clean Ru(0001), reaction Ru(cymene)(chd) → C16H21Ru* + H* (by C-H scission; Ru(cymene)(chd) = (1,3-cyclohexadiene)(p-cymene)ruthenium) at a full inhibitor layer of (dimethylamino)trimethylsilane (bound by SiMe3(NMe2) → SiC5H14N* + ½ H2; 1.9 per nm²), 1.57 nm² surface unit cell, gas-phase pressure of 10 Pa | transition-state theory on rev-vdW-DF2//r2SCAN+rVV10 (remark: not checked against measurements; the inhibitors move aside, over an unknown barrier; with estimated vibrations) | Arrhenius activation energy of the reaction from the adsorbed state (250 °C): 1.37 eV | log10 of the rate constant of the reaction from the adsorbed state in s⁻¹ (250 °C): -0.9 | log10 of the reverse rate constant in s⁻¹ (250 °C): 11.9 | log10 of the reaction probability per collision (250 °C): -16.0
reaction Ti(CH3CH(CH3)O)3(NH3)* → Ti(CH3CH(CH3)O)2(NH3)* + CH3CH(CH3)O* on N/Ti-terminated TiN(100) | rev-vdW-DF2 (remark: this method puts whole depositions too far uphill) | reaction energy (each species adsorbed separately): 0.95 eV
a-InGaZnO₄ obtained at a quenching rate of 3 K ps⁻¹, In atom (bonded to 6 O at 2.06 to 2.45 Å), no defects, quench #1 | LAK on r2SCAN geometries (remark: such values missed their lab check, which had only other elements; a learned potential made the glass; the sign means little, as η is near 1) | quadrupole coupling C_Q of ¹¹⁵In: 153 MHz
amorphous Ta₂O₅ with 4.7×10¹⁴ OH/cm², reaction [C6H6N]* + Ru(tmm)(CO)3 → [C6H6N]Ru(tmm)(CO)2* + CO (Ru(tmm)(CO)3 = tricarbonyl(trimethylenemethane)ruthenium) at a full inhibitor layer of aniline (bound by aniline + OH* → C6H6N* + H2O; 3.9 per nm²), 1.27 nm² surface unit cell, gas-phase pressure of 10 Pa | transition-state theory on HSE06-D3(BJ)//r2SCAN+rVV10 (remark: not checked against measurements; one patch of a glass that a learned potential made; the slab has a lower form; with estimated vibrations) | Arrhenius activation energy of the reaction from the adsorbed state (250 °C): 2.47 eV | log10 of the rate constant of the reaction from the adsorbed state in s⁻¹ (250 °C): -11.1 | log10 of the reverse rate constant in s⁻¹ (250 °C): 12.4 | log10 of the reaction probability per collision (250 °C): -24.3
wurtzite AlN in P63mc, interstitial N next to interstitial N, charge 0 | DFT-r2SCAN | Bader charge of N (one atom 3.1 Å from the defect's centre): -2.39 e | Bader charge of N (one atom 3.2 Å from the defect's centre): -2.37 e | Bader charge of Al (one atom 3.3 Å from the defect's centre): 2.40 e | Bader charge of Al (one atom 4.1 Å from the defect's centre): 2.39 e
Si(111) with each topmost Si atom capped by a single H, band of the Si-H stretch of SiH bonded to three Si (9 modes per cell), cell area 1.2 nm² | DFT-PBEsol | mean length of the stretching bonds: 1.509 Å
gaseous RuMe(CO)2, name: dicarbonyl(methyl)ruthenium | ωB97M-V without VV10//ωB97X-D3(BJ) | dipole moment: 2.04 D
ZrSi₂ in Cmcm, #63, titanium-for-zirconium substitution | RPBE + defect scattering theory (remark: not checked against measurements) | residual resistivity in the dilute limit (averaged over directions): 1.13 μΩ cm per at.%
4H-SiC in P6₃mc, #186, arsenic-for-silicon substitution complexed with a fluorine-for-carbon substitution, ground-state configuration in each charge state | DFT-HSE06 (remark: it may have changed its form; not checked against measurements) | change in formation energy at -2% biaxial strain in the (001) plane (charge +1, Fermi level at the valence band top): 452 meV
CH2 adsorbed on Ir(111) precovered with 7.8 CH per nm², 1.03 nm² cell | RPBE//rev-vdW-DF2 (remark: the same calculation in rev-vdW-DF2 missed its lab check on clean surfaces) | formation energy (against CH4(g) and H2(g)): 1.49 eV
Ge(111), with one Cl on each top Ge atom, etch step (*Ge)3GeCl + HCl(g) → (*Ge)2GeCl2 + *GeH (HCl breaking the Ge-Ge back bond), 1.25 nm² cell | transition-state theory on HSE06-D3(BJ)//r2SCAN+rVV10 (remark: r2SCAN+rVV10 missed its lab check on barriers) | log10 of the rate of crossing the barrier in s⁻¹ (from the gas at 1 Torr, per free site, 25 °C): -39.3 | log10 of the rate of crossing the barrier in s⁻¹ (from the gas at 1 Torr, per free site, 250 °C): -21.4 | log10 of the rate of crossing the barrier in s⁻¹ (from the gas at 1 Torr, per free site, 600 °C): -11.7 | log10 of the rate constant of crossing the barrier in s⁻¹ (from the adsorbed state, 25 °C): -33.1 | log10 of the rate constant of crossing the barrier in s⁻¹ (from the adsorbed state, 250 °C): -14.4
Ta(NH₂)Cl₅ on N-terminated ε-TaN(101̄1) | rev-vdW-DF2 (remark: some starts fell apart, so it may be short-lived) | net Bader charge on the adsorbate: -1.15 e | work function change on adsorption (one adsorbate per 1.12 nm²): 0.66 eV | highest harmonic wavenumber of the adsorbate: 3340 cm-1